First-principles data

At the PBE level, ordered W0.5Mo0.5Si2(100) surface (space group C2/m, #12) (7.8 Å film) shows a density of states within about 0.2 eV of the Fermi level of 0.518 states/eV per atom.